{"compound": "Ti-doped Cu(110) (one substitutional dopant, site 1.2 Å below the surface)", "method": "RPBE on rescaled rev-vdW-DF2 geometries", "remark": "the same calculation in rev-vdW-DF2 missed its lab check on pure metals", "formation energy of substitutional Ti on the Cu site (referenced to the elemental solids) [eV]": 0.21, "solute segregation energy (zero at the corresponding site 3.7 Å deep, negative where this site is more stable) [eV]": -0.05}